First-principles data

compound, space group, case, experiment, theory, remark, result
AgGe2Te3, C2/c, -2% biaxial strain in the (010) plane, -, PBEsol, -, "electronic DOS in a window of about ±0.4 eV centered on the Fermi energy 0.409 states/eV per atom; strain energy 6.608 meV/atom; average in-plane normal stress (+ tensile, − compressive) -2.120 GPa"
HfNi7, P-6m2, -, -, mBEEF, -, magnetic moment per atom 0.3 μB/atom
AgGaNiTi, F-43m, -, -, PBEsol, -, cell volume per atom 14 Å3/atom
B4SrV, P6/mmm, on the lattice of SrTiB4, -, SOGGA, -, electronic DOS in a window of about ±0.2 eV centered on the Fermi energy 0.405 states/eV per atom
C6Si4TaW, P3m1, -, -, SevenNet-0 (machine-learned potential), -, elastic constant C44 65.27 GPa; νH 0.329; polycrystalline longitudinal sound velocity 6.893 km/s; shear sound speed (polycrystalline) 3.480 km/s; ΘD (elastic) 515.9 K
Rh7Zn, Fm-3m, -, -, r²SCAN, -, νH 0.273; polycrystalline longitudinal sound velocity 6.099 km/s; shear sound speed (polycrystalline) 3.410 km/s; ΘD (elastic) 472.7 K
Cs2O2Pd, Immm, -, -, PBEsol, -, harmonic mean of the directional hole effective masses 1.317 m_0
C10H10F6ClN2P, C2/m, -, -, r2SCAN+D3(BJ), doubtful, electron effective mass m* 3.47 m_0
Cd5MgTe7Zn, R3m, -, -, PET-OMAD-S (machine-learned potential), -, bulk modulus B 40 GPa
IrLu2Ru, Fm-3m, -, -, HSE06, -, cell volume per atom 18 Å3/atom
Au2GeLaSb, P4/nmm, on the lattice of LaPd2GeSb, -, SCAN, -, electronic DOS in a window of about ±0.2 eV centered on the Fermi energy 0.281 states/eV per atom
SSe2TeW2, P3m1, -0.8% biaxial strain in the (0001) plane, -, GW (G₀W₀@r2SCAN), -, calculated lowest direct bandgap 1.516 eV
Ru6Ti5, Immm, "+2% biaxial strain in the (100) plane, other dimensions held", -, r²SCAN, -, "electronic DOS in a window of about ±0.4 eV centered on the Fermi energy 0.688 states/eV per atom; strain energy 15.05 meV/atom; average in-plane normal stress (+ tensile, − compressive) 8.368 GPa"
Gd2MoO2, I4/mmm, "+2% uniaxial strain along [001], other dimensions held", -, PBEsol+DMFT, -, largest screened d-shell local moment in the paramagnetic phase 4.107 μB; largest instantaneous d-electron local moment 4.216 μB
indium oxide (In2O3), C2/m, at 5 GPa, "In2O3 (cubic, Ia-3) at ambient pressure: band gap 2.8 eV", PBEsol, -, calculated bandgap energy 0.7 eV
AlAsGa5N5, P-6m2, -, -, r2SCAN+D3(BJ), -, density 5.125 g/cc; average nearest-neighbor distance 1.978 Å; lattice parameter a 3.426 Å; unit-cell parameter c 16.60 Å; mean distance between the gallium site and the 3 closest atoms 1.978 Å